DFT results

At the collision-limit rate theory on PBE0-D3(BJ)//ωB97X-D3(BJ) level, the gas-phase ligand exchange InCp + AlCl3 → InCl + AlCpCl2 (remark: not checked against measurements; no saddle was found, and the real rate may be far lower; one step's saddle wasn't found in DFT) shows a log10 of an upper limit on the rate constant (cm³ molecule⁻¹ s⁻¹) at 100 °C in the high-pressure limit of -11.3, a log10 of an upper limit on the rate constant (cm³ molecule⁻¹ s⁻¹) at 200 °C in the high-pressure limit of -10.8, a log10 of an upper limit on the rate constant (cm³ molecule⁻¹ s⁻¹) at 300 °C in the high-pressure limit of -10.5 and a log10 of an upper limit on the rate constant (cm³ molecule⁻¹ s⁻¹) at 400 °C in the high-pressure limit of -10.3.
At the collision theory for hard spheres 5 Å across level, the vapor-phase ligand metathesis of GeCl$_4$ with AlH(CH$_3$)$_2$ giving GeHCl$_3$ and Al(CH$_3$)$_2$Cl (remark: not checked against measurements; no saddle was found, and the real rate may be far lower) shows a log10 of an upper limit on the rate constant (cm³ molecule⁻¹ s⁻¹) at 100 °C in the high-pressure limit of -9.5, a log10 of an upper limit on the rate constant (cm³ molecule⁻¹ s⁻¹) at 200 °C in the high-pressure limit of -9.4, a log10 of an upper limit on the rate constant (cm³ molecule⁻¹ s⁻¹) at 300 °C in the high-pressure limit of -9.4 and a log10 of an upper limit on the rate constant (cm³ molecule⁻¹ s⁻¹) at 400 °C in the high-pressure limit of -9.4.